First-principles data

r2SCAN+SOC gives hexagonal close-packed Re (r2SCAN-optimized geometry) (remark: the lattice has imaginary phonons at 295 K in one or more functionals) a ρλ along the a axis at constant λ of 8.35 ×10⁻¹⁶ Ω m², a c-axis ρ₀λ figure of merit in the constant-mean-free-path approximation of 7.18 ×10⁻¹⁶ Ω m² and a product of bulk resistivity and electron mean free path ρ0λ (constant λ, conductivity averaged over directions) of 7.92 ×10⁻¹⁶ Ω m².
DFT-r2SCAN predicts that InRhY [P6̄2m] (r2SCAN-optimized geometry) has a ρλ along the a axis at constant λ of 24.8 ×10⁻¹⁶ Ω m², a c-axis ρ₀λ figure of merit in the constant-mean-free-path approximation of 12.3 ×10⁻¹⁶ Ω m² and a product of bulk resistivity and electron mean free path ρ0λ (constant λ, conductivity averaged over directions) of 18.5 ×10⁻¹⁶ Ω m².
DFT-r2SCAN gives NiSrGe [Pnma] (r2SCAN-relaxed structure, b < a < c) a ρλ along the a axis at constant λ of 52.8 ×10⁻¹⁶ Ω m², a ρ₀λ product along b (constant mean free path approximation) of 19.2 ×10⁻¹⁶ Ω m², a c-axis ρ₀λ figure of merit in the constant-mean-free-path approximation of 23.0 ×10⁻¹⁶ Ω m² and a product of bulk resistivity and electron mean free path ρ0λ (constant λ, conductivity averaged over directions) of 26.2 ×10⁻¹⁶ Ω m².
LAK gives Ga₃Pd₂La [P6/mmm] (r2SCAN-optimized geometry) a ρλ along the a axis at constant λ of 10.9 ×10⁻¹⁶ Ω m², a c-axis ρ₀λ figure of merit in the constant-mean-free-path approximation of 17.6 ×10⁻¹⁶ Ω m² and a product of bulk resistivity and electron mean free path ρ0λ (constant λ, conductivity averaged over directions) of 12.5 ×10⁻¹⁶ Ω m².
DFT-HSE06 predicts that IrLaSi₃ [I4mm] (r2SCAN-optimized geometry) has a ρλ along the a axis at constant λ of 20.3 ×10⁻¹⁶ Ω m², a c-axis ρ₀λ figure of merit in the constant-mean-free-path approximation of 19.2 ×10⁻¹⁶ Ω m² and a product of bulk resistivity and electron mean free path ρ0λ (constant λ, conductivity averaged over directions) of 19.9 ×10⁻¹⁶ Ω m².
DFT-r2SCAN gives CsCl-type AuLu (r2SCAN-optimized geometry) a ρ₀λ figure of merit in the constant-mean-free-path approximation of 11.0 ×10⁻¹⁶ Ω m².
LAK gives PtYAs [P6₃/mmc] (r2SCAN-optimized geometry) a ρλ along the a axis at constant λ of 44.1 ×10⁻¹⁶ Ω m², a c-axis ρ₀λ figure of merit in the constant-mean-free-path approximation of 22.2 ×10⁻¹⁶ Ω m² and a product of bulk resistivity and electron mean free path ρ0λ (constant λ, conductivity averaged over directions) of 33.2 ×10⁻¹⁶ Ω m².
DFT-r2SCAN gives KNb4O5F [P4/mmm] (r2SCAN structure) a ρλ along the a axis at constant λ of 24.6 ×10⁻¹⁶ Ω m², a c-axis ρ₀λ figure of merit in the constant-mean-free-path approximation of 188 ×10⁻¹⁶ Ω m² and a product of bulk resistivity and electron mean free path ρ0λ (constant λ, conductivity averaged over directions) of 34.6 ×10⁻¹⁶ Ω m².
LAK predicts that PbMgCa [Pnma] (r2SCAN-relaxed structure, b < a < c) (remark: its Fermi surface is small, so slight doping could change this greatly) has a ρλ along the a axis at constant λ of 212 ×10⁻¹⁶ Ω m², a ρ₀λ product along b (constant mean free path approximation) of 159 ×10⁻¹⁶ Ω m², a c-axis ρ₀λ figure of merit in the constant-mean-free-path approximation of 137 ×10⁻¹⁶ Ω m² and a product of bulk resistivity and electron mean free path ρ0λ (constant λ, conductivity averaged over directions) of 164 ×10⁻¹⁶ Ω m².
DFT-HSE06 gives Ni₂LaB₂C [I4/mmm] (r2SCAN-optimized geometry) a ρλ along the a axis at constant λ of 10.1 ×10⁻¹⁶ Ω m², a c-axis ρ₀λ figure of merit in the constant-mean-free-path approximation of 21.2 ×10⁻¹⁶ Ω m² and a product of bulk resistivity and electron mean free path ρ0λ (constant λ, conductivity averaged over directions) of 12.2 ×10⁻¹⁶ Ω m².
DFT-HSE06 gives antiperovskite InLa₃N [Pm3̄m] (r2SCAN-optimized geometry) (remark: without dispersion, so weakly bound layers or chains may lie too far apart) a ρ₀λ figure of merit in the constant-mean-free-path approximation of 26.4 ×10⁻¹⁶ Ω m².
LAK predicts that LaIr4B4 [P42/n] (r2SCAN structure) has a ρλ along the a axis at constant λ of 53.9 ×10⁻¹⁶ Ω m², a c-axis ρ₀λ figure of merit in the constant-mean-free-path approximation of 15.6 ×10⁻¹⁶ Ω m² and a product of bulk resistivity and electron mean free path ρ0λ (constant λ, conductivity averaged over directions) of 29.7 ×10⁻¹⁶ Ω m².